Simulation summary

chalcopyrite silver indium ditelluride, Bi-for-In substitution, 1 out of 10 | r²SCAN+rVV10 | energy of substitution 1.3 eV
niobium(II) sulfide (#156), Na-for-Nb substitution, 1 out of 18 | r2SCAN meta-GGA | energy of substitution -0.3 eV
Fe3Co4NiB4 (Cmm2), Zn substituting for Fe (next to 4 B, 8 Co, 1 Fe and 2 Ni), 1 in 9 | r²SCAN+rVV10 (remark: doubtful: it includes the strain energy of another functional's geometry) | energy of substitution 1.0 eV
δ′-NbN (P63/mmc), Ti substituting for Nb, 1 in 18 | DFT (PBEsol) | energy of substitution -1.1 eV
RuSrGe3 (#107), Cu-for-Ru substitution, 1 out of 5 | r²SCAN+SOC | energy of substitution 0.3 eV
silver(I) dicyanamide (#62), Mo-for-Ag substitution, 1 out of 8 | HSE06 hybrid DFT (remark: doubtful: it includes the strain energy of another functional's geometry) | energy of substitution 1.7 eV
CdI2-type silicon(IV) sulfide, Li-for-Si substitution, 1 out of 9 | vdW-DF2 | energy of substitution 1.2 eV
NiCo2Rb2S4 (#69), Au-for-Ni substitution, 1 out of 4 | r²SCAN+rVV10 (remark: doubtful: it includes the strain energy of another functional's geometry) | energy of substitution 1.8 eV
BaSF (C2/m), Cs substituting for Ba, 1 in 8 | DFT (PBEsol) | energy of substitution 3.3 eV
SnSb2Te4 (#166), Au-for-Sb substitution, 1 out of 8 | DFT-LDA (remark: doubtful: it includes the strain energy of another functional's geometry) | energy of substitution 0.7 eV
Sn2CuAu (#1), Ga-for-Sn substitution (site 3 of 6), 1 out of 12 | r2SCAN meta-GGA | energy of substitution -0.1 eV
Pd4Rh2La2B (#123), Pt-for-Pd substitution (13-fold site), 1 out of 16 | DFT (PBEsol) | energy of substitution -0.2 eV